First-principles data

With HSE06//r2SCAN+rVV10, we obtain for fluorinated hexagonal La2O3(0001), with 15.0 F per nm² (remark: one of several forms of this termination; the surface is metastable, as it has a lower form; a thin slab's edges, which may be those of its other face) a valence band maximum relative to the vacuum level of -7.49 eV and a conduction band minimum relative to the vacuum level of -2.29 eV.

Calculations on an O atom (in O2; bonded to O, and to Si of the surface) of reacted O3 (split into O (on Si) and O2 (on N and Si)) on bare β-Si3N4(0001) (coverage 0.67 per nm²) with r2SCAN ΔSCF on r2SCAN+rVV10 geometries (remark: its lab check passed, but had no case like this; the surface is metastable, as it has a lower form; other products may be lower; less sure, as electrons probably drifted into a level that the hole pulls down) yield a core-level O 1s binding energy (from the vacuum level of the adsorbate-free surface, calibrated to one measured line) of 536.37 eV.

Calculations on the reaction CCH2CHCCCH2CHC* + O* → CCHCH2CCCHCHC* + OH* on the Ir(111) surface with r2SCAN+rVV10//rev-vdW-DF2 (remark: the same calculation in rev-vdW-DF2 missed its lab check) yield an activation barrier from the separately adsorbed reactants of 1.32 eV.

With GGA-PBEsol, we obtain for orthorhombic Pca2₁ Hf0.25Zr0.75O2 (no applied stress, one SQS realization with cell contents Zr24Hf8O64) (remark: not checked against measurements) a Hill bulk modulus of 212 GPa and a Hill shear modulus of 106 GPa.

With r2SCAN+rVV10, we obtain for a free-standing (111) slab of nonpolar orthorhombic (Pbcn) Hf0.5Zr0.5O2 with 5 cation layers (orientation given in the axes of a 4.9 × 5.7 × 5.2 Å cell, Hf planes alternating with Zr planes, both faces clean) (remark: not checked against measurements; it may have no barrier to the lower form; only metastable) a spacing between cation layers 1 and 2 (counted from the face with the higher vacuum level) of 3.032 Å, a spacing between cation layers 2 and 3 (counted from the face with the higher vacuum level) of 3.043 Å, a spacing between cation layers 3 and 4 (counted from the face with the higher vacuum level) of 3.035 Å and a spacing between cation layers 4 and 5 (counted from the face with the higher vacuum level) of 3.029 Å.

With ωB97M(2)//PBE0-D3(BJ), we obtain for the gas-phase reaction ZnEt2 + HF → ZnEtF + C2H6 (remark: not checked against measurements; the barrier from the reactants' complex may be much higher) an activation enthalpy at 298 K (one step, from separated reactants) of 35.0 kJ/mol.

With r²SCAN, we obtain for an In atom (bonded to 6 O; 2.63 Å from the defect) at interstitial H (charge +1; as a hydroxyl; nearest metals Zn at 2.5 Å, Zn at 2.5 Å, In at 2.6 Å, In at 2.8 Å and In at 3.1 Å) in amorphous-phase InGaZnO4 (remark: not checked against measurements; a learned potential made the glass; includes a lasting rearrangement of the glass; without the cell's charged background, about 0.2 eV higher per unit of positive charge; with the core hole its sign may differ) an initial-state In 1s binding-energy shift (relative to its element's mean in the defect-free film) of 0.29 eV and an initial-state In 1s binding-energy shift (relative to the same atom without the defect) of 0.38 eV.

With r2SCAN+rVV10, we obtain for a gain peak (mostly the symmetric Si-H stretch of SiH3 bonded to Si) in the infrared difference spectrum (after less before, reacting groups only, field normal to the surface, 20 cm-1 line width) of the step SiH4(g) → SiH3* + H* (at two neighbouring top atoms (bare Si and bare Si)) on otherwise hydrogen-terminated Si(111) surface (in-plane cell area of 1.2 nm²) (remark: not checked against measurements; this method's intensities are noisy on Si and Ge, and weak ones by twofold or more; the product may have lower forms) an infrared intensity gained (per cell, as that of one line of the same height) of 22 km/mol.

Calculations on the aqueous cleavage of the Y-O bond of Y(OH)F(H2O)-OY(OH)2(H2O) (a cluster model of Y2O3) by H3PO4 (3 further explicit waters, etchant at 1 mol/L, a path on which the metal first binds the new group) with LC-ωPBE-D3(BJ)/SMD//B3LYP-D4 (remark: this method missed its lab check; the change with temperature is unreliable; the vibrations don't confirm a saddle; the metal has fewer neighbors than in many solids, so may react far more easily than its film; the metal may hold too few waters; ωB97M-V's barriers on metals are below measured ones; forms with a further bridge, which can be much lower, were left out) yield a log10 of the Eyring rate per bond in s⁻¹ (80 °C, 1 mol/L of etchant) of 8.5 and a log10 of the Eyring rate per bond in s⁻¹ (160 °C, 1 mol/L of etchant) of 9.4.

Calculations on GaFI2⁻(g) → GaFI⁻(g) + I(g) with ωB97M-V//ωB97X-D3(BJ) (remark: not checked against measurements) yield a dissociation energy at 0 K of 1.67 eV.

Calculations on a free pair of neutral titanium and lanthanum atoms (CM-frame energies, classical scattering off the repulsive wall of the lowest electronic state found) with scalar-relativistic ωB97M-V (remark: not checked against measurements) yield a momentum-transfer cross section (at 100 eV) of 4.50 Å², a momentum-transfer cross section (at 300 eV) of 2.80 Å², a momentum-transfer cross section (at 1000 eV) of 1.47 Å² and a momentum-transfer cross section (at 3000 eV) of 0.764 Å².

Calculations on BF3 adsorbed on Ru(0001) with rev-vdW-DF2 yield a F-B bond length within the adsorbate of 1.32 Å.